Computed values

PtNiSi [F-43m] | r2SCAN | theoretical density 11.25 g/cm^3 | mean NN distance 2.382 Å | lattice parameter a 5.500 Å | average of the 4 shortest interatomic distances from the Ni site 2.382 Å
TaLi₃Te₄ [No. 215] | r2SCAN | theoretical density 4.040 g/cm^3 | mean NN distance 2.689 Å | lattice parameter a 6.640 Å | average of the 4 shortest interatomic distances from the Li site 2.801 Å
NbCsRb₂Se₄ [No. 121] | PBEsol | theoretical density 3.277 g/cm^3 | mean NN distance 2.779 Å | lattice parameter a 7.593 Å | unit cell dimension c 12.52 Å | average distance from the Se site to its first coordination shell 2.398 Å
Y₂H₂TeSe₃ [No. 6] | HSE06+D3 | theoretical density 4.337 g/cm^3 | mean NN distance 2.185 Å | lattice parameter a 5.874 Å | unit-cell parameter b 4.198 Å | unit cell dimension c 8.454 Å | β (conventional cell) 91.06 deg
MoSTe [No. 216] | r2SCAN | theoretical density 6.219 g/cm^3 | mean NN distance 2.525 Å | lattice parameter a 10.30 Å | average of the 3 shortest interatomic distances from the Mo site 2.358 Å
In₆Hf₄ZnMg [No. 12] | r2SCAN | theoretical density 9.912 g/cm^3 | mean NN distance 3.015 Å | lattice parameter a 8.437 Å | unit-cell parameter b 8.825 Å | unit cell dimension c 7.037 Å | β (conventional cell) 107.3 deg
AlHf₂C [No. 160] | r2SCAN | theoretical density 9.926 g/cm^3 | mean NN distance 2.443 Å | lattice parameter a 3.254 Å | unit cell dimension c 21.67 Å | average of the 3 shortest interatomic distances from the Hf site 2.257 Å [observed: AlHf2C (P63/mmc): density = 9.94 g/cm³ (theoretical density from lattice parameters)]
AlMg₂Hg₃Y₃La₃ [No. 44] | r2SCAN | theoretical density 6.727 g/cm^3 | mean NN distance 3.195 Å | lattice parameter a 5.344 Å | unit-cell parameter b 16.52 Å | unit cell dimension c 7.609 Å | average of the 14 shortest interatomic distances from the Hg site 3.550 Å
MoWTi₂S₂Se₆ [No. 25] | r²SCAN+D3(BJ) | theoretical density 6.159 g/cm^3 | mean NN distance 2.489 Å | lattice parameter a 3.323 Å | unit-cell parameter b 12.66 Å | unit cell dimension c 5.853 Å | average distance from W to its 6 nearest neighbors 2.530 Å
Ag₂GeO₃ [No. 9] | r2SCAN | theoretical density 6.229 g/cm^3 | mean NN distance 1.900 Å | lattice parameter a 5.732 Å | unit-cell parameter b 11.56 Å | unit cell dimension c 5.590 Å | β (conventional cell) 104.5 deg
In₄SSeTe₄ [No. 6] | r²SCAN+D3(BJ) | theoretical density 6.129 g/cm^3 | mean NN distance 2.744 Å | lattice parameter a 7.260 Å | unit-cell parameter b 4.099 Å | unit cell dimension c 10.18 Å | β (conventional cell) 104.9 deg
TiRu5Al4 [P4/mmm] | r2SCAN | theoretical density 8.124 g/cm^3 | mean NN distance 2.595 Å | lattice parameter a 3.008 Å | unit cell dimension c 14.93 Å | average of the 14 shortest interatomic distances from the Ti site 2.786 Å
Rh₂Cu [No. 164] | r2SCAN | theoretical density 11.35 g/cm^3 | mean NN distance 2.620 Å | lattice parameter a 2.663 Å | unit cell dimension c 6.419 Å | average of the 12 shortest interatomic distances from the Cu site 2.641 Å
K2AcScSe4 [P2/m] | r2SCAN | theoretical density 4.523 g/cm^3 | mean NN distance 2.971 Å | lattice parameter a 7.461 Å | unit-cell parameter b 4.296 Å | unit cell dimension c 8.018 Å | β (conventional cell) 107.9 deg
CaAg2S2 [P-3m1] | r2SCAN | theoretical density 5.123 g/cm^3 | mean NN distance 2.682 Å | lattice parameter a 4.178 Å | unit cell dimension c 6.861 Å | average of the 6 shortest interatomic distances from the Ca site 2.865 Å
Au2InBS4 [I-4] | HSE06 | theoretical density 6.780 g/cm^3 | mean NN distance 2.152 Å | lattice parameter a 5.535 Å | unit cell dimension c 10.36 Å | average of the 4 shortest interatomic distances from the Au site 2.527 Å
ScCaSb [No. 139] | r2SCAN | theoretical density 4.131 g/cm^3 | mean NN distance 3.128 Å | lattice parameter a 4.535 Å | unit cell dimension c 16.17 Å | average of the 12 shortest interatomic distances from the Sc site 3.286 Å
AlGa₃PAs₃ [No. 25] | r2SCAN | theoretical density 4.609 g/cm^3 | mean NN distance 2.425 Å | lattice parameter a 3.973 Å | unit-cell parameter b 3.973 Å | unit cell dimension c 11.23 Å | average of the 4 shortest interatomic distances from the P site 2.393 Å
MgS [No. 160] | r2SCAN | theoretical density 2.073 g/cm^3 | mean NN distance 2.447 Å | lattice parameter a 4.012 Å | unit cell dimension c 29.15 Å | average of the 4 shortest interatomic distances from the S site 2.448 Å [observed: MgS (Fm-3m): density = 2.7 g/cm³]
ZnCd3Se2Te2 [Cmm2] | r2SCAN | theoretical density 5.599 g/cm^3 | mean NN distance 2.606 Å | lattice parameter a 8.793 Å | unit-cell parameter b 8.861 Å | unit cell dimension c 6.211 Å | average of the 4 shortest interatomic distances from the Zn site 2.575 Å
Ti₂K₂F₄Br₃Cl [No. 107] | r2SCAN | theoretical density 3.233 g/cm^3 | mean NN distance 2.379 Å | lattice parameter a 5.564 Å | unit cell dimension c 17.42 Å | nearest-neighbor distance averaged over Cl atoms 2.442 Å | nearest-neighbor distance averaged over Br atoms 2.591 Å
L12 TiPd3 [Pm-3m], +1% biaxial strain in the (001) plane | r2SCAN | theoretical density 10.24 g/cm^3 | mean NN distance 2.751 Å | minimum distance from Ti to its nearest neighbors 2.751 Å | longest Ti–X distance (X = first-shell neighbor) 2.780 Å | lattice strain perpendicular to the (001) planes -1.097 %
Sn₂RhRuBa₂ [No. 115] | PBEsol | theoretical density 7.120 g/cm^3 | mean NN distance 2.891 Å | lattice parameter a 4.593 Å | unit cell dimension c 7.915 Å | average of the 4 shortest interatomic distances from the Sn site 2.654 Å
PdSe₂Br₂Cl₄ [No. 2], at 6 GPa | r²SCAN+D3(BJ) | theoretical density 4.669 g/cm^3 | ΔV/V -20.90 %